Simulation summary

[optB88-vdW] cubic IrRhZnAl (F-43m): volume = 13.8 Å³ per atom
[r²SCAN] orthorhombic Y3Mn2Ge7 (Cmmm), Si-on-Ge substitution (SiGe) (site 2 of 4), x_Si = 14.3%: lattice constant a = 4.200 Å, lattice constant b = 24.94 Å, lattice constant c = 4.242 Å, mean distance from the doped site to its nearest neighbour = 2.249 Å, change in volume per atom = -1.087 %
[r²SCAN] tetragonal RbLiSe (P4/nmm), neutral H interstitial (H_i), 24-atom supercell, referenced to the pure elements (remark: doubtful: it includes the strain energy of another functional's geometry): formation energy = 2.16 eV
[HSE06+D3] trigonal ordered InTe0.5Se0.5 (P-3m1): electron effective mass = 0.12 electron masses
[vdW-DF] monoclinic Fe5Pt4Pd (P2/m), (110)-oriented surface, 9.2 Å thick film (remark: doubtful: it includes the strain energy of another functional's geometry): surface energy = 2.03 J/m²
[r²SCAN] Cd5Se3Te2 (I-4m2), (100) surface, 6.6 Å film: ionization energy = 5.58 eV
[LDA] rhombohedral Ca2RhPt3 (R-3m), Au-on-Pt substitution (AuPt), 1/12 substitution: density of states within about 0.4 eV of the Fermi level = 0.565 states/eV per atom
[LDA] CdFe2O4 (I41/amd), neutral F interstitial, 28-atom cell (remark: doubtful: the moment doesn't fit the electron count, so bands are partly filled on this k-mesh): net spin moment of the cell = 1.142 μB, largest spin moment on one atom = 3.957 μB